{"formula": "(2×1)-reconstructed silicon (100) surface with one hydrogen atom bonded to each dimer atom", "case": "one impact of a neutral 50 eV Ar atom, incident at 75° from the normal, on a line that passes 1.98 Å from H 1.4 Å above the top and 1.01 Å from H 1.4 Å above the top, slab at 0 K", "xc": "r²SCAN molecular dynamics", "remark": "one trajectory, not a mean", "kinetic energy of the retained atoms at the end of the 297 fs run [eV]": 5.57, "ΔE_pot(t_end = 297 fs) [eV]": 11.93, "energy dissipated by the damping representing the surrounding solid by the end of the 297 fs run [eV]": 1.92}
{"formula": "p(2×2)-reconstructed clean Ge(100) with buckled dimers", "case": "one impact of a neutral 50 eV Ar atom, normal incidence, impact parameter 0.78 Å to Ge (3.0 Å below the top) and 1.28 Å to another Ge (4.4 Å below the top), slab at 0 K", "xc": "r²SCAN molecular dynamics", "remark": "one trajectory, not a mean", "kinetic energy of the retained atoms at the end of the 692 fs run [eV]": 8.94, "ΔE_pot(t_end = 692 fs) [eV]": 19.49, "energy dissipated by the damping representing the surrounding solid by the end of the 692 fs run [eV]": 20.70}
{"formula": "rearranged form of amorphous Si3N4 with NH2 and NH", "case": "one impact of a neutral 25 eV Ne atom, incident along the normal, aimed at a point 0.1 Å from the highest Si atom, on a line that passes 0.60 Å from H 0.7 Å above the top and 0.66 Å from N at the top, slab at 0 K", "xc": "r²SCAN molecular dynamics", "remark": "one trajectory, not a mean; a learned potential made the glass", "kinetic energy of the retained atoms at the end of the 391 fs run [eV]": 3.46, "ΔE_pot(t_end = 391 fs) [eV]": 9.39, "energy dissipated by the damping representing the surrounding solid by the end of the 391 fs run [eV]": 7.59}
{"formula": "bare monoclinic HfO2(-111)", "case": "one impact of a neutral 25 eV Xe atom, incident along the normal, aimed at a point 0.1 Å from the highest Hf atom, on a line that passes 1.69 Å from O at the top and 0.10 Å from Hf 0.9 Å below the top, slab at 0 K", "xc": "r²SCAN molecular dynamics", "remark": "the total energy wasn't well conserved; one trajectory, not a mean", "kinetic energy of the retained atoms at the end of the 493 fs run [eV]": 7.12, "ΔE_pot(t_end = 493 fs) [eV]": 8.06, "energy dissipated by the damping representing the surrounding solid by the end of the 493 fs run [eV]": 7.89}
{"formula": "bare TiN(100) slab", "case": "one impact of a neutral 25 eV Ar atom, θi = 0°, aim point 0.1 Å off the centre of the largest gap between the top atoms, impact parameters 1.40 Å and 1.58 Å to two N atoms at the top, T = 0 K", "xc": "r²SCAN molecular dynamics", "remark": "one trajectory, not a mean", "kinetic energy of the retained atoms at the end of the 274 fs run [eV]": 7.03, "ΔE_pot(t_end = 274 fs) [eV]": 6.68, "energy dissipated by the damping representing the surrounding solid by the end of the 274 fs run [eV]": 7.17}